Simulation summary

triclinic Er7C2NI12 (P-1, No. 2) / r2SCAN+rVV10 / hole mass (at 2° from a): 3.8 m_e / hole mass (at 18° from the normal to the ac plane): 16 m_e / hole mass (at 4° from the normal to the ab plane): 41 m_e
rhombohedral BiSm3Rb4Se8 (R-3m, No. 166) / r2SCAN+rVV10 / hole mass (in the ab plane): 1.0 m_e / hole mass (along c): 7.2 m_e